Computed values

Y2Sc3N5 in C2/m, neutral Sc vacancy (site 1 of 2), 30-atom cell | DFT-LDA | net spin magnetic moment per cell 1.019 μB | max. atomic spin moment ms 0.136 μB
Ba2SnTiO6 in Fm-3m, Bi-on-Ti substitution, 1 in 4 | GGA-PBEsol (remark: doubtful) | net spin magnetic moment per cell 0.923 μB | max. atomic spin moment ms 0.195 μB
B2S2Te in I41md, Ge-on-B substitution, 1 in 12 | GGA-PBE (remark: doubtful: the moment doesn't fit the electron count, so bands are partly filled on this k-mesh) | net spin magnetic moment per cell 0.754 μB | max. atomic spin moment ms 0.114 μB
Sn3N4 in P31c, C substituting for N (site 4 of 4), 1 in 16 | PBEsol+D3 | net spin magnetic moment per cell 1 μB | max. atomic spin moment ms 0.667 μB
CdZn5S6 in P3m1, neutral Zn vacancy (site 3 of 5), 48-atom cell | GGA-PBEsol (remark: doubtful) | net spin magnetic moment per cell 0.387 μB | max. atomic spin moment ms 0.049 μB
Ga6P3As2Sb in P3m1, neutral Ga vacancy (next to 1 As and 3 P), 36-atom cell | GGA-PBE (remark: doubtful) | net spin magnetic moment per cell 0.332 μB | max. atomic spin moment ms 0.039 μB
α-quartz SiO2 in P3221, N substituting for O, 5.56% N | GGA-PBEsol | net spin magnetic moment per cell 1 μB
Ga2Al2PAs3 in P1, neutral Ga antisite on the As site (site 2 of 3), 32-atom cell | r²SCAN (remark: doubtful: the moment doesn't fit the electron count, so bands are partly filled on this k-mesh) | net spin magnetic moment per cell 1.869 μB | max. atomic spin moment ms 0.216 μB
SnZrS2Se2 in P3m1, vanadium-on-Sn substitution, 1 in 4 | rev-vdW-DF2 (remark: doubtful: the moment doesn't fit the electron count, so bands are partly filled on this k-mesh) | net spin magnetic moment per cell 0.831 μB | max. atomic spin moment ms 0.760 μB
Hf2GeSiO8 in I-4, neutral Hf vacancy (site 2 of 2), 24-atom cell | GGA-PBEsol | net spin magnetic moment per cell 4 μB | max. atomic spin moment ms 0.576 μB
metacinnabar (mercury sulfide), neutral Hg vacancy, 32-atom cell | r2SCAN+D3(BJ) | net spin magnetic moment per cell 0.002 μB | max. atomic spin moment ms 0.000 μB
LiHS (lithium hydrosulfide) in Pmc21, P-on-S substitution (site 1 of 2), 1 in 8 | GGA-PBEsol | net spin magnetic moment per cell 1 μB | max. atomic spin moment ms 0.284 μB
AgNO2 (silver nitrite) in Imm2, S-on-N substitution, 1 in 8 | r²SCAN | net spin magnetic moment per cell 1 μB | max. atomic spin moment ms 0.136 μB
In4GaP2As3 in Cm, neutral In vacancy (site 2 of 4), 30-atom cell | GGA-PBEsol (remark: doubtful: the moment doesn't fit the electron count, so bands are partly filled on this k-mesh) | net spin magnetic moment per cell 0.748 μB | max. atomic spin moment ms 0.084 μB
SnSiO4 in Cmmm, neutral Sn vacancy, 24-atom cell | GGA-PBEsol (remark: doubtful: the moment doesn't fit the electron count, so bands are partly filled on this k-mesh) | net spin magnetic moment per cell 1.004 μB | max. atomic spin moment ms 0.142 μB
AgInFe4O8 in I-4m2, neutral native O interstitial, 28-atom cell | GGA-PBEsol (remark: doubtful) | net spin magnetic moment per cell 0.398 μB | max. atomic spin moment ms 3.745 μB
TiSiC2 in Cm, As-on-C substitution (site 8 of 8), 1 in 24 | r²SCAN | net spin magnetic moment per cell 1 μB | max. atomic spin moment ms 0.102 μB
antifluorite lithium sulfide in Fm-3m, Cd-on-Li substitution, 1 in 32 | rSCAN | net spin magnetic moment per cell 1 μB | max. atomic spin moment ms 0.229 μB
LiSbSn2O6 in R3, neutral Sn vacancy (site 1 of 2), 30-atom cell | r²SCAN (remark: doubtful) | net spin magnetic moment per cell 0.125 μB | max. atomic spin moment ms 0.037 μB
TaSbO5 in C2/m, neutral Ta vacancy, 28-atom cell | r²SCAN (remark: doubtful) | net spin magnetic moment per cell 4.998 μB
MnCr2O4 (manganese chromite) in I41md, neutral Cr vacancy, 28-atom cell | GGA-PBEsol (remark: doubtful: the moment doesn't fit the electron count, so bands are partly filled on this k-mesh) | net spin magnetic moment per cell 1.615 μB | max. atomic spin moment ms 4.118 μB
Ga6P5As in Cm, neutral Ga vacancy (site 6 of 6), 36-atom cell | GGA-PBEsol (remark: doubtful) | net spin magnetic moment per cell 0.316 μB | max. atomic spin moment ms 0.033 μB
zinc-blende gallium phosphide, Mg-on-Ga substitution, 25% Mg | HSE (remark: doubtful) | net spin magnetic moment per cell 0.111 μB | max. atomic spin moment ms 0.014 μB
Al2PAs in R3m, neutral As vacancy, under +1.2% of biaxial strain in the (0001) plane ({111} on the underlying cubic axes), 52-atom cell | PBEsol0 | net spin magnetic moment per cell 1 μB | max. atomic spin moment ms 0.116 μB
Ba2YInTe5 in P21, neutral Ba vacancy (site 2 of 2), 36-atom cell | HSE03 (remark: doubtful) | net spin magnetic moment per cell 1.998 μB
Na2NiO2 in C2/m, Ga-on-Ni substitution, 1 in 7 | BLYP | net spin magnetic moment per cell 1 μB | max. atomic spin moment ms 0.379 μB
MgZnO2 in Cmmm, neutral Mg vacancy, 32-atom cell | r²SCAN | net spin magnetic moment per cell 2 μB | max. atomic spin moment ms 0.370 μB
In2Ga2AsP3 in R3m, neutral In vacancy (next to 1 As and 3 P), 32-atom cell | GGA-PBE (remark: doubtful: the moment doesn't fit the electron count, so bands are partly filled on this k-mesh) | net spin magnetic moment per cell 0.643 μB | max. atomic spin moment ms 0.052 μB
Ce2YO3 in P-3m1, Gd-on-Y substitution, 1 in 4 | GGA-PBEsol | net spin magnetic moment per cell 6.779 μB | max. atomic spin moment ms 6.730 μB
NaInSe2 in R-3m, Ti substituting for In, 25% Ti | GGA-PBEsol (remark: doubtful: the moment doesn't fit the electron count, so bands are partly filled on this k-mesh) | net spin magnetic moment per cell 0.725 μB | max. atomic spin moment ms 0.510 μB
ilmenite-type zinc metagermanate, neutral Zn vacancy, 40-atom cell | GGA-PBEsol | net spin magnetic moment per cell 2 μB | max. atomic spin moment ms 0.131 μB
graphite (carbon) in P63/mmc, neutral H at an interstitial site, 36-atom cell | rVV10 (remark: doubtful: the moment doesn't fit the electron count, so bands are partly filled on this k-mesh) | net spin magnetic moment per cell 0.782 μB | max. atomic spin moment ms 0.061 μB